CsMgScSe2S (space group Cmcm) by r²SCAN+rVV10 => formation energy from the elements -1.79 eV atom⁻¹
orthorhombic AgNb$_2$Se$_4$ (space group Cmcm) by DFT-r2SCAN => formation energy from the elements -0.84 eV atom⁻¹
rhombohedral ordered InTe$_{0.5}$S$_{0.5}$ (space group R3m) by DFT-r2SCAN => formation energy from the elements -0.55 eV atom⁻¹
monoclinic Na$_2$Ba$_7$Si$_2$S$_7$ (space group P2$_1$/m) by DFT-r2SCAN => formation energy from the elements -1.87 eV atom⁻¹
orthorhombic Na$_5$InO$_4$ (space group Pmmn) by r²SCANh => formation energy from the elements -1.55 eV atom⁻¹
rhombohedral Ti$_3$WSb$_2$O$_{12}$ (space group R$\bar{3}$c) by DFT-HSE06 => formation energy from the elements -2.28 eV atom⁻¹
Ag2BeSiSe2S2 (space group C2) by r²SCAN+rVV10 => formation energy from the elements -0.56 eV atom⁻¹
orthorhombic ZrGeTe$_4$ (space group Cmc2$_1$) by vdW-DF-cx => formation energy from the elements -0.53 eV atom⁻¹